Computed values

We ran r²SCAN on r²SCAN+rVV10 geometries on an O atom (in a molecule with no bond to the surface; bonded to H and C; accepting 2 H bonds from O, donating an H bond to O) of intact adsorbed tBuOH on am-SiO$_2$ with a surface OH concentration of 4.1 per nm² (adsorption density 0.69 nm⁻²) (remark: one small patch, and a learned potential made the glass; the surface is metastable, as it has a lower form) and found that its Bader charge of O (ground state) is -1.20 e, its Bader charge of O (with the core hole, counting its charge) is -0.81 e and its adsorbate's gain of Bader electrons with the core hole (which overstates the charge transfer) is 0.12.
We ran r²SCAN on the Si-Ta pair (Si$_{\mathrm{Hf}}$–Ta$_{\mathrm{Hf}}$) in monoclinic HfO$_2$ (charge state +1) and found that its Bader charge of O (one atom 3.3 Å from the defect's centre) is -1.30 e, its Bader charge of O (one atom 3.5 Å from the defect's centre) is -1.47 e, its Bader charge of O (one atom 3.6 Å from the defect's centre) is -1.27 e, its Bader charge of O (one atom 3.8 Å from the defect's centre) is -1.26 e, its Bader charge of Hf (one atom 4.0 Å from the defect's centre) is 2.66 e and its Bader charge of Hf (one atom 4.5 Å from the defect's centre) is 2.65 e.
We ran r²SCAN on the La-vacancy pair (La$_{\mathrm{Zr}}$–Va$_{\mathrm{O}}$) in monoclinic ZrO$_2$ (#14) (-1 charge state, on the oxygen site with 3 zirconium neighbors between 2.05 and 2.16 Å) (remark: the vacancy's electrons may be shared out unevenly) and found that its Bader charge of O (mean over 2 atoms 3.1 Å from the defect's centre) is -1.33 e, its Bader charge of O (mean over 3 atoms 3.3 Å from the defect's centre) is -1.36 e, its Bader charge of O (one atom 3.4 Å from the defect's centre) is -1.38 e, its Bader charge of O (one atom 3.9 Å from the defect's centre) is -1.37 e, its Bader charge of Zr (one atom 4.0 Å from the defect's centre) is 2.65 e and its Bader charge of O (one atom 4.9 Å from the defect's centre) is -1.30 e.
When an O atom (bonded to H and C, and to Al of the surface) of intact adsorbed hexafluoroacetylacetone (enol) on bare Al(111) surface (adsorption density 0.91 nm⁻²) is calculated with r²SCAN on r²SCAN+rVV10 geometries, the Bader charge of O (ground state) is -1.27 e, the Bader charge of O (with the core hole, counting its charge) is -0.85 e and the adsorbate's gain of Bader electrons with the core hole (which overstates the charge transfer) is 0.49.
We ran r²SCAN on r²SCAN+rVV10 geometries on a surface O atom (bonded to H and Zn, and to Si of the adsorbate; donating an H bond to O; 0.6 Å above the adsorbate-free surface's top heavy atom) beside intact adsorbed SiH2I2 on hydroxyl-covered wurtzite-type ZnO(0001) bearing 5.6 bridge-bonded OH groups per square nanometer (adsorption density 0.92 nm⁻²) (remark: the slab has an unscreened polarization field; at best metastable, as a reacted form is lower; a bond of the surface opens) and found that its Bader charge of O (ground state) is -1.49 e and its Bader charge of O (with the core hole, counting its charge) is -0.92 e.
We ran r²SCAN on r²SCAN+rVV10 geometries on a surface O atom (bonded to 3 Ir, and to Al of the adsorbate; 0.1 Å above the adsorbate-free surface's top heavy atom) beside intact adsorbed Al(NMe2)3 on p(2×2)-O/Ir(111) (0.25 ML, fcc hollow) (adsorption density 0.98 nm⁻²) and found that its Bader charge of O (ground state) is -1.17 e and its Bader charge of O (with the core hole, counting its charge) is -0.81 e.
We ran r²SCAN on r²SCAN+rVV10 geometries on an O atom (in C5O5W; bonded to C, and to Ru of the surface; one of 2 alike) of the adsorbed product of the step W(CO)6 → W(CO)5* + CO* on bare Ru(0001) (coverage 0.99 per nm²) (remark: the product may have lower forms) and found that its Bader charge of O (ground state) is -1.13 e, its Bader charge of O (with the core hole, counting its charge) is -0.76 e, its adsorbate's gain of Bader electrons with the core hole (which overstates the charge transfer) is 0.88 and its range of the initial-state O 1s shifts over the like atoms (highest less lowest) is 0.24 eV.
We ran r²SCAN on the Ca-Si pair (Ca$_{\mathrm{Y}}$–Si$_{\mathrm{Y}}$) in C-type Y$_2$O$_3$ (0 charge state, on the yttrium site with 6 oxygen neighbors between 2.25 and 2.33 Å) and found that its Bader charge of O (one atom 1.1 Å from the defect's centre) is -1.60 e, its Bader charge of O (mean over 2 atoms 2.6 Å from the defect's centre) is -1.59 e, its Bader charge of O (one atom 2.7 Å from the defect's centre) is -1.46 e, its Bader charge of O (one atom 2.9 Å from the defect's centre) is -1.46 e, its Bader charge of O (one atom 3.0 Å from the defect's centre) is -1.47 e and its Bader charge of O (one atom 3.4 Å from the defect's centre) is -1.42 e.